Formula, Space group, Case, Theory, Remark, Result
β-Si3N4(0001) with 6.0 NH2 and 6.0 NH per nm², -, "reaction Si-N-H* + AlCl3 → Si-N-AlCl2* + HCl (next cycle's ligand exchange; following N-H* + SiCl4 → N-SiCl3* + HCl and then N-SiCl3* + NH3 → N-SiCl2(NH2)* + HCl and then N-SiCl2(NH2)* + NH3 → N-SiCl(NH2)2* + HCl and then N-SiCl(NH2)2* + NH3 → N-Si(NH2)3* + HCl; the grafted Si is bonded to one NH of the surface), 1.50 nm² cell", HSE06-D3(BJ)//r²SCAN+rVV10 with a CCSD(T) cluster correction, not checked against measurements, "initial-state adsorption energy ΔE_ads (negative if energetically favourable) -2.52 eV; ΔE_rxn (separated reactants → separated products) -1.47 eV; net energy change for adsorption plus surface reaction, starting from separated reactants and excluding product desorption -1.73 eV; ΔE for desorption of the volatile product 0.25 eV"
elementary step CH2CH* → CH2* + CH* on HfN(100) with mixed Hf/N termination, -, -, rev-vdW-DF2, this method missed its lab check, "intrinsic activation energy of the surface step, from the adsorbed reactant 2.06 eV"
hydroxylated (0001) surface of wurtzite ZnO with 5.6 bridging OH groups per nm², -, "O atom (in C5H14NOSn; bonded to H and Sn, and to Zn of the surface; donating an H bond to O) of the adsorbed product of the step O-Sn(iPr)(NMe2)2* + H2O → O-Sn(iPr)(NMe2)(OH)* + HNMe2 (earlier: Sn(iPr)(NMe2)3 binds at O-H and loses NMe2 as HNMe2), θ = 0.92 nm⁻²", r²SCAN ΔSCF on r²SCAN+rVV10 geometries, not checked against measurements; the slab has an unscreened polarization field; the product may have lower forms, O 1s chemical shift referenced to the oxygen atom bonded to 2 H in the free H2O molecule -5.41 eV; initial-state O 1s chemical shift referenced to O bonded to 2 H atoms in the free H2O molecule -1.72 eV; final-state contribution to the O 1s core-level shift relative to O bonded to 2 H in gas-phase H2O -3.69 eV
AlN, P63mc, "ordered alloy with Si on 1 of 8 N sites, wurtzite structure, neutral Al8N7Si cell of symmetry P3m1, in tension along [0001], other stresses relaxed", r²SCAN, -, magnetic moment per 16-atom cell at 0% tensile strain 0.85 Bohr magnetons; magnetic moment per 16-atom cell at 1% tensile strain 0.81 Bohr magnetons; magnetic moment per 16-atom cell at 2.5% tensile strain 0.75 Bohr magnetons; magnetic moment per 16-atom cell at 5% tensile strain 0.69 Bohr magnetons; magnetic moment per 16-atom cell at 7.5% tensile strain 0.65 Bohr magnetons; magnetic moment per 16-atom cell at 8.8% tensile strain 0.63 Bohr magnetons